## α-Al2O3 (space group R-3c), Os on Al's site, charge -2, spin 1/2, about C1 symmetry
PBEsol on HSE06 geometries results
remark: this charge is never the stable one
total spin population on the Al atoms: 0.08 electrons
total spin population on the O atoms: 0.36 electrons
total spin population on the Os atoms: 0.56 electrons

## monoclinic zirconium oxide (space group P2$_1$/c), N–Al defect pair ($\mathrm{N_{O}}$–$\mathrm{Al_{Zr}}$), -1 charge state, spin-1/2, at the O site with 3 Zr neighbors at an average distance of 2.09 Å, near-C1 symmetry
HSE06 hybrid DFT results
remark: this charge is never the stable one
total spin population on the Al atoms: 0.00 electrons
total spin population on the N atoms: 0.88 electrons
total spin population on the O atoms: 0.12 electrons
total spin population on the Zr atoms: -0.01 electrons

## wurtzite aluminium nitride (space group P6$_3$mc), Hf–Ge defect pair ($\mathrm{Hf_{Al}}$–$\mathrm{Ge_{Al}}$), defect charge +1, electron spin 1/2, point symmetry ~C1
DD-PBE0 on HSE06 geometries results
remark: this charge is never the stable one
total spin population on the Al atoms: 0.14 electrons
total spin population on the Ge atoms: 0.23 electrons
total spin population on the Hf atoms: 0.19 electrons
total spin population on the N atoms: 0.44 electrons

## cubic yttrium(III) oxide (space group Ia$\bar{3}$), H–Al defect pair ($\mathrm{H_{i}}$–$\mathrm{Al_{Y}}$), +2 charge state, spin-1/2, at the Y site with 6 O neighbors at an average distance of 2.28 Å, near-C1 symmetry
r2SCAN on HSE06 geometries results
total spin population on the Al atoms: -0.01 electrons
total spin population on the H atoms: 0.00 electrons
total spin population on the O atoms: 1.03 electrons
total spin population on the Y atoms: -0.03 electrons